CsSrCO3F (space group P-6m2, hexagonal), +1.5% biaxial strain parallel to (11-20) | PBEsol+D3(BJ) | total energy per atom referenced to zero strain: 1.523 meV per atom | average in-plane stress (tensile positive): 1.422 GPa
Sn2Ge2SSe3 (space group R3m, rhombohedral), +1.5% axial strain in the [11-20] direction | GGA-PBEsol (remark: doubtful: it relaxed to a cell whose proportions differ from the given one's by over 8%) | total energy per atom referenced to zero strain: 1.062 meV per atom | σ (uniaxial, tension positive): 0.994 GPa
rock-salt TaC (space group Fm-3m), +1.5% uniaxial strain along [110] | PET-OMAD-S (machine-learned potential) | total energy per atom referenced to zero strain: 2.351 meV per atom | σ (uniaxial, tension positive): 4.820 GPa
ScAlPAs (space group R3m, rhombohedral), +0.5% biaxial strain parallel to (11-20) | GGA-PBEsol | total energy per atom referenced to zero strain: 0.400 meV per atom | average in-plane stress (tensile positive): 0.537 GPa
SrPb3S4 (space group R-3m, rhombohedral), -0.5% axial strain in the [1-100] direction | PET-OMAD-S (machine-learned potential) | total energy per atom referenced to zero strain: 0.098 meV per atom | σ (uniaxial, tension positive): -0.246 GPa
aluminum niobate (AlNbO4) (space group Pnc2, orthorhombic), uniaxially strained by +2.4% along [100], zero transverse strain | TM | total energy per atom referenced to zero strain: 6.428 meV per atom | σ (uniaxial, tension positive): 8.942 GPa
CsRbTl2Hg2S4 (space group P2), +1% biaxial strain in the (001) plane | r²SCAN+D4 | total energy per atom referenced to zero strain: 0.366 meV per atom | average in-plane stress (tensile positive): 0.171 GPa
ScAlN2 (space group C2/m), +2% uniaxial strain along [100], other dimensions held | GGA-PBEsol | total energy per atom referenced to zero strain: 5.774 meV per atom | σ (uniaxial, tension positive): 9.604 GPa
Cd3Hg2Zn3S8 (space group P3m1, trigonal), -2% biaxial strain parallel to (0001) | PET-MAD-S 1.6+D3(BJ) (machine-learned potential) | total energy per atom referenced to zero strain: 5.794 meV per atom | average in-plane stress (tensile positive): -2.062 GPa
Y2C3N6 (space group C2/m), -1.5% biaxial strain in the (001) plane | GGA-PBEsol | total energy per atom referenced to zero strain: 3.039 meV per atom | average in-plane stress (tensile positive): -2.665 GPa
Hf2CrMn3 (space group R-3m, rhombohedral), +1.5% axial strain in the [1-100] direction | MACE-MPA-0 (machine-learned potential) | total energy per atom referenced to zero strain: 1.884 meV per atom | σ (uniaxial, tension positive): 2.833 GPa
MgAl2GeN4 (space group I-42m), +3% biaxial strain in the (100) plane | r²SCAN | total energy per atom referenced to zero strain: 15.31 meV per atom | average in-plane stress (tensile positive): 7.226 GPa